Simulation summary

monoclinic ordered GaTe0.375Se0.625 in Pm, Cu_i^{×} center, 32-atom supercell, referenced to the pure elements by r2SCAN+D3(BJ) (remark: doubtful) → formation enthalpy 1.91 eV
monoclinic ordered In0.5Al0.5P0.5Sb0.5 in P21/m, (010)-oriented surface, 9.9 Å thick layer by r2SCAN+SOC → work function φ 4.48 eV
tetragonal intermetallic TiCrCo2 in P4/mmm, Co_Ti^{×} center, 32-atom supercell, referenced to the pure elements by r2SCAN meta-GGA (remark: doubtful) → formation enthalpy 1.38 eV
intermetallic Ru3Ga2Al, (010) thin film, approx. thickness: 13 Å, orientation: {110} (parent cubic basis) by vdW-DF3-opt1 → work function φ 4.91 eV
RhIn4 in P2/m by DFT (PBEsol) → density of states within about 0.4 eV of the Fermi energy 0.488 states/eV per atom
AgBS2, (001) film, about 9 Å thick (on the ordered crystal's own axes), with O for the outermost S by HSE06 hybrid DFT → CBM depth below vacuum 4.02 eV
rhombohedral intermetallic CaPdAgZn in R3m by r2SCAN meta-GGA → V/N 20.7 Å³ per atom
BaPdGe2 in R-3m, (11-20) surface, 8.6 Å film by HSE03+SOC → calculated E_gap 0.00 eV